The reaction Ru(EtCp)2 → C14H17Ru* + H* (by C-H scission; Ru(EtCp)2 = bis(ethylcyclopentadienyl)ruthenium) at a full inhibitor layer of aniline (bound by aniline → C6H6N* + ½ H2; 1.9 per nm²), less one molecule per cell, on bare Ru(0001) (1.57 nm² cell) was studied in r2SCAN+rVV10, where its Bader atomic charge of the Ru atom taking part in the reaction, at the transition state equals 0.10 e, its Bader atomic charge of the C atom taking part in the reaction, at the transition state equals -0.25 e and its Bader atomic charge of the H atom taking part in the reaction, at the transition state equals -0.01 e.